Calculated properties

Task: estimate the PET-MAD-S 1.6 (machine-learned potential) result for Ge5SiN8 (F-43m, no. 216) (+1% uniaxial strain along [001]).
Answer: cell volume per atom 9.6 A^3/atom